DFT results

| formula | space group | theory | result |
|---|---|---|---|
| Ag2PbGaF8 | P2/m | r2SCAN | mean atomic volume 14.4 Å3/atom |
| La4CoCu2 | C2/m, monoclinic | r2SCAN | ΔEf -0.03 eV atom⁻¹ |
| Sc2PTe2 | R-3m, rhombohedral | r²SCAN+rVV10 | bare conduction-electron plasma energy Ep 3.22 eV; smallest eigenvalue of the unscreened plasma frequency tensor 1.73 eV; position of the lowest plasmon resonance 7.05 eV; solar-weighted absorptance of an optically thick sample 56 %; visible light transmittance of a 10 nm film 53 %; bandwidth of hyperbolic dispersion 0.00 eV |
| Hg2Cr2TaSe6 | C2/m | r²SCAN+rVV10 | density of states at the Fermi level with spin-orbit coupling 0.32 per eV per atom |